{"compound": "reaction Mo(CH3C(CH2)(CH3)N)((CH3)3CN)(N(CH3)2)2* → Mo((CH3)3CN)(N(CH3)2)2* + CH3C(CH2)(CH3)N* on Mo(110)", "method": "RPBE//rev-vdW-DF2", "remark": "only an estimate, as no saddle converged", "activation barrier relative to the adsorbed reactant [eV]": 0.72}
{"compound": "the reaction Ru(acac)2(CO)2* → Ru(acac)(CO)2* + acac* on Ru(0001) precovered with 7.5 H per nm²", "system": "1.59 nm² cell, acac: acetylacetonate", "method": "RPBE//rev-vdW-DF2", "remark": "the saddle is mainly another motion than the bond's breaking; the reactant is unbound in this method, so this means little", "activation barrier relative to the adsorbed reactant [eV]": 0.79}